Simulation summary

When YIrH₆ (R3̄m, no. 166) is calculated with LDA, the elastic Debye temperature is 452.6 K.

When Na₂Al₂S₃Se (C2, no. 5) is calculated with PBEsol, the elastic Debye temperature is 249.7 K.

We ran PBEsol on TaRh (P4/mmm, no. 123) and found that its elastic Debye temperature is 337.2 K.

When Mn₂CoMoO₆ (R3, no. 146) is calculated with PBEsol, the elastic Debye temperature is 487.7 K.

When BaSrC₂O₆ (P2₁/m, no. 11) is calculated with PBEsol, the elastic Debye temperature is 324.9 K.

We ran PET-OMat-S (machine-learned potential) on AgNi₃AuSn (R3m, no. 160) and found that its elastic Debye temperature is 205.2 K.

We ran PBEsol on MoAu₂Ag (P4/mmm, no. 123) and found that its elastic Debye temperature is 244.6 K.

We ran PBEsol on PbZn5S4Te2 (Cm) and found that its elastic Debye temperature is 184.0 K.

We ran optB88-vdW on Ta₂Pb (I4/mmm, no. 139) and found that its elastic Debye temperature is 255.8 K.

We ran PBEsol on YRu (Pm3̄m, no. 221) and found that its elastic Debye temperature is 308.2 K.

We ran PBEsol on HfTiMoCu (F4̄3m, no. 216) and found that its elastic Debye temperature is 329.0 K.

When SrIn₂PbCl₆ (R3, no. 146) is calculated with PBEsol, the elastic Debye temperature is 118.2 K.